Simulation summary

Compound & Space group & Functional & Result \\
\hline
tetragonal TaTiC$_2$ & No. 123 & DFT (PBEsol) & density of states within about 0.2 eV of the Fermi energy 0.294 states/eV per atom; Fermi velocity averaged over the Fermi surface 6.840 10⁵ m/s; Voigt–Reuss–Hill shear modulus 230.3 GPa; modulus of elasticity (Hill average) 553.5 GPa; c$_{11}$ 601.8 GPa; c$_{12}$ 208.9 GPa \\
orthorhombic HfZrTi$_2$N$_2$ & No. 38 & LAK & density of states within about 0.2 eV of the Fermi energy 0.430 states/eV per atom \\